{"formula": "Ti", "sg": "P63/mmc, hexagonal", "case": "Hf_Ti at the unstable stacking fault along the 1/3[-12-10] slip path on (10-10)", "xc": "RPBE on r2SCAN geometries", "remark": "not checked against measurements", "segregation energy at the site closest to the fault plane (negative = bound) [eV]": -0.184}
{"formula": "monoclinic HfO2(001) bearing 7.6 bridging OH per nm² (hydroxylated)", "case": "reaction O-H* + O-SiH3* → (O)2SiH2* + H2 (later ligand exchange; following O-H* + SiH3(NiPr2) → O-SiH3* + HNiPr2; the grafted Si is bonded to one O of the surface), A_cell = 1.06 nm²", "xc": "r2SCAN+rVV10", "remark": "not checked against measurements; may be largely strain", "ΔE_rxn (to separated products) [eV]": 0.10, "E_adsorbed products − E_reactants, before desorption [eV]": 0.08, "energy change on desorption of the product molecule (adsorbed → gas) [eV]": 0.02}
{"formula": "amorphous InGaZnO4 slab bearing 6.9 OH per square nanometer of surface", "case": "band of the twist of CH2 bonded to C and O (3 modes per cell) at the reacting site after the step O-H* + Si(OEt)4 → O-Si(OEt)3* + EtOH, 1.2 nm² per periodic cell", "xc": "DFT (PBEsol)", "remark": "not checked against measurements; one small patch, and a learned potential made the glass; the product may have lower forms", "I_IR per cell (E ⊥ surface) [km/mol]": 0.8}
{"formula": "(0001) face of hexagonal-phase La2O3 after hydroxylation, with OH at an areal density of 10.0 nm⁻²", "case": "surface O atom (bonded to O and 3 La; 2.7 Å below the adsorbate-free surface's top heavy atom) beside reacted XeF2 (split into Xe (with no bond to the surface) and 2 × F (on La)), surface coverage 0.83 nm⁻²", "xc": "r2SCAN on r2SCAN+rVV10 geometries", "remark": "one of several forms of this termination; the surface is metastable, as it has a lower form; other products may be lower; a little less sure, as it converged slowly", "final-state partial charge on O from Bader analysis, including the charge of the core hole [e]": -0.42}
{"formula": "AlN(0001) at 3 F per 4 top-layer Al, in which 3.0 N atoms per nm² have each been replaced by 3 F", "case": "1.00 nm² slab cell", "xc": "r2SCAN+rVV10", "remark": "a rebuilt layer, which a real surface needn't reach; the polar slab has an unscreened field", "valence band edge of the top half of the slab, referenced to the vacuum level [eV]": -8.38, "local LUMO energy in the slab's upper half (vacuum level as zero) [eV]": -3.57}
{"formula": "Si", "case": "Pt(Si)-As(Si) complex, ground-state structure at each charge state q", "xc": "hybrid DFT (HSE06)", "relaxation volume ΔV_rel of the 0 charge state [Å3]": 0.4, "minimum dE_f/dε over defect orientations for biaxial tensile strain in the (001) plane, charge state 0 [meV/%]": -59, "(dE_f/dε_∥)_max over orientations, (001) biaxial strain, tension positive, q = 0 [meV/%]": 25, "rate of change of the formation energy with uniaxial-stress tensile strain along [110], q = 0, lowest value over orientations [meV/%]": -53, "strain derivative of the defect formation energy for uniaxial stress along [110] (tensile strain positive), charge state 0, maximum over defect orientations [meV/%]": 71}
{"formula": "α-cristobalite SiO2(101) with single silanols (one OH per surface Si) at 4.9 per nm²", "case": "reaction O-ZnCl* + Sb(SiMe3)3 → O-Zn(Sb(SiMe3)2)* + SiMe3Cl (ligand swap with a co-reactant; following O-H* + ZnCl2 → O-ZnCl* + HCl; the grafted Zn is bonded to one O and one OH of the surface), in-plane supercell area 1.63 nm²", "xc": "rev-vdW-DF2//r2SCAN+rVV10", "remark": "not checked against measurements", "adsorption energy before reaction, E(adsorbed) − E(separated) [eV]": -1.39, "reaction energy from separated reactants to separated products [eV]": -0.64, "energy of reaction from isolated reactants to isolated products, at the best site identified [eV]": -0.71, "energy of reaction from isolated reactants to adsorbed products, before any product desorbs [eV]": -1.17, "energy needed to release the adsorbed product into the gas phase [eV]": 0.53}
{"formula": "Ti2N", "sg": "P42/mnm, tetragonal", "case": "S(i) defect, kick-out configuration with S on the N site, in equilibrium with 1 bar S2, provided no compound precipitates", "xc": "PBEsol on rescaled r2SCAN geometries", "remark": "not checked against measurements; the lowest interstitial has a host atom off its site, which may take a high barrier to reach; in the undisturbed crystal it would dissolve less, bind to vacancies more strongly and perhaps move faster; beyond the dilute limit, so only a formal value", "log₁₀ solubility of S (S/host atomic ratio) at 100 °C": 8.3, "log₁₀ solubility of S (S/host atomic ratio) at 400 °C": 2.4, "log₁₀ solubility of S (S/host atomic ratio) at 800 °C": -0.3}
{"formula": "amorphous 2:1:1 indium-gallium-zinc oxide", "case": "In atom (bonded to 7 O at 2.07 to 2.44 Å), defect-free quenched configuration #8", "xc": "r2SCAN with semicore states", "remark": "such values missed their lab check, which had only other elements; a learned potential made the glass; the sign means little, as η is near 1", "¹¹⁵In NMR quadrupolar coupling parameter C_Q [MHz]": -267}
{"formula": "O_i near the SiO2/Si0.5Ge0.5(001) interface, Si0.5Ge0.5 coherently strained to Si", "case": "7.0 Å into the Si0.5Ge0.5 from interface 2, bonded to 2 Si at charge 0, Fermi level at the VBM of Si0.5Ge0.5, against O2 molecules", "xc": "DFT (r2SCAN)", "remark": "one site in one model; not converged with the cell's size; not checked against measurements", "formation energy for a defect charge of 0 [eV]": -3.06}
{"formula": "Ge–O scission by OH⁻(aq) in the Ge(OH)2F-OSiH3 cluster representing the oxide of SiGe", "case": "3 additional explicit H₂O, etchant at 1 mol L⁻¹, associative reaction path", "xc": "r2SCAN-D4/SMD//B3LYP-D4", "remark": "this method missed its lab check; no saddle was found, so a constrained structure stands in for it; in ωB97M-V/SMD it lies below a neighboring minimum, so is no barrier from that side", "Gibbs free energy of the first transition state (Ge-O bond formation) relative to the separated reactants at 25 °C [kJ/mol]": -16.3}
{"formula": "Mo3Si", "sg": "Pm-3n, cubic", "case": "In(Si) defect, chemical potentials bounded by the elemental phases or spontaneous vacancy formation, competing compounds not considered", "xc": "RPBE on r2SCAN geometries", "remark": "not checked against measurements", "defect formation energy of dissolved In, Mo-rich chemical potentials, bulk In reference [eV]": 1.03, "defect formation energy of dissolved In, Si-rich chemical potentials, bulk In reference [eV]": 2.26}
{"formula": "additional Sn atom in carbon-doped oxide (SiCOH) with one methyl per Si atom", "case": "cell average, taking the minimum-energy configuration from each cell", "xc": "DFT (r2SCAN)", "remark": "not checked against measurements; the glass is a bond-switching model", "transition level ε(+/2+) measured from the VBM [eV]": 1.60, "transition level ε(0/+) measured from the VBM [eV]": 2.40}
{"formula": "zinc-blende GaP", "sg": "F-43m", "case": "Ag on Ga's site, in its lowest form at each charge", "xc": "hybrid DFT (HSE06)", "remark": "not checked against measurements", "defect level E(-1/-2) − E_v, hydrostatic strain with ΔV/V₀ = -1.5% [eV]": 0.827, "defect level E(-1/-2) − E_v, hydrostatic strain with ΔV/V₀ = +1.5% [eV]": 0.811, "charge transition level ε(-1/-2) relative to the VBM at -2% biaxial strain in the (001) plane, most favorable defect orientation [eV]": 0.823, "charge transition level ε(-1/-2) relative to the VBM at +2% biaxial strain in the (001) plane, most favorable defect orientation [eV]": 0.787, "(-1/-2) charge transition level above the VBM at -1% strain under uniaxial stress along [110], most favorable defect orientation [eV]": 0.815, "(-1/-2) charge transition level above the VBM at +1% strain under uniaxial stress along [110], most favorable defect orientation [eV]": 0.809}
{"formula": "polar orthorhombic (Pca21) ZrO2 with Mg on 6.25% of the cation sites and compensating vacancies on 3.12% of the O sites", "case": "clamped to the polar phase's (001) plane at -2% biaxial strain, in its own lowest orientation, one quasi-random Zr30Mg2O62 cell", "xc": "DFT (r2SCAN)", "remark": "not checked against measurements", "total energy referenced to the monoclinic film [meV per formula unit]": 17.8}
{"formula": "rock salt ZnO with Mn on 16.7% of the cation sites", "case": "stress-free, one quasi-random Zn40Mn8O48 cell", "xc": "r2SCAN+rVV10", "effective CN of Zn": 6.0, "d_mean(Zn), bond length [Å]": 2.133, "effective CN of Mn": 6.0, "d_mean(Mn), bond length [Å]": 2.177, "effective CN of O": 6.0, "d_mean(O), bond length [Å]": 2.140}
{"formula": "W-atom interstitial in amorphous SiCN:H film material with hydrogen concentration of 21 at.%", "case": "defect charge +2, energetically preferred site of each cell, arithmetic mean over cells", "xc": "DFT (r2SCAN)", "remark": "this method missed its lab check; the glass is a bond-switching model; the guest binds to a flaw of the glass in some cells", "nearest-neighbour distance from W [Å]": 1.69}
{"formula": "aqueous cleavage of the Ge-O bond of GeH2(GeH3)-OH (a cluster model of germanium) by water", "case": "associative pathway in pure water, 3 extra explicit H2O", "xc": "r2SCAN-D4/SMD//B3LYP-D4", "remark": "this method missed its lab check", "largest free energy barrier at 25 °C measured from the reactants or any preceding minimum [kJ/mol]": 89.9, "log10 k (Eyring, per bond, k in s⁻¹, 25 °C, pure water)": -3.0}
{"formula": "α-quartz GeO2", "sg": "P3121, trigonal", "case": "Y(Ge)-Al(Ge) complex, charge -1, spin 1/2, about C1 symmetry, nucleus: O with 1 Ge at 1.71 Å and 1 Al at 1.72 Å, 2.62 Å from the atom with the most spin", "xc": "r2SCAN on HSE06 geometries", "remark": "in a test radical the isotropic part was over 25% off the all-electron value", "isotropic ¹⁷O HFCC [MHz]": -13.3, "electron–nuclear dipolar coupling constant T for ¹⁷O (A∥ = A_iso + 2T) [MHz]": -15.2}
{"formula": "ordered Hf0.5Zr0.5O2", "sg": "Cmmm, orthorhombic", "case": "Co(i) defect", "xc": "G0W0 from r2SCAN + r2SCAN relaxation energies", "remark": "a lower state may be missing; less sure for a partly filled d or f shell; an unsure finite-size correction; the host's gap may be too narrow; not converged with the cell's size; not checked against measurements", "transition level ε(3+/4+) measured from the VBM [eV]": 0.44}
{"formula": "h-BN-like ZnO with 25% Ca substitution on the cation sublattice, layers constrained to be planar", "case": "in-plane lattice fixed to that of wurtzite (0001) at +1% biaxial strain, one Zn36Ca12O48 special quasirandom structure", "xc": "DFT-LDA", "remark": "not checked against measurements", "energy relative to the wurtzite film [meV per formula unit]": 135.0}
{"formula": "InP", "case": "O(i) defect, charge 0, C1 but nearly Cs symmetry, atom: the defect's O, with 1 P and 1 In as neighbours", "xc": "DFT (r2SCAN)", "remark": "the defect has a further local mode, which wasn't calculated", "ω_E (stiffest axis, all other atoms clamped) [cm^-1]": 836, "Einstein wavenumber along the intermediate principal axis (all other atoms fixed) [cm^-1]": 276, "single-atom vibrational frequency in the softest direction with all other atoms frozen [cm^-1]": 117}
{"formula": "adsorbate-free Pt(111)", "case": "N atom (in H3N2; bonded to 2 H and N, and to Pt of the surface) of the adsorbed product of the step N2H4 → NHNH2* + H* (N2H4 dissociates at a bond to H), surface coverage 0.94 nm⁻²", "xc": "PBEsol ΔSCF on r2SCAN+rVV10 geometries", "remark": "the program warned about the relaxation's electronic state; the product may have lower forms", "binding energy of the N 1s photoemission line (zero at the Fermi level, calibrated using one measured line) [eV]": 400.69}
{"formula": "baddeleyite (ZrO2)", "case": "Cd(Zr) defect, total magnetic moment 1 μB for q = -1 and 0 μB for q = -2", "xc": "hybrid DFT (HSE06)", "remark": "one charge is never the lowest (negative U); such values missed their lab check", "emission FWHM at 0 K for electron capture in charge state -1 [eV]": 0.61}